Simulation summary

Crystal; Symmetry; Functional; Formation energy [eV per atom]
Ca3IrC4; C2/m; r²SCAN; -0.34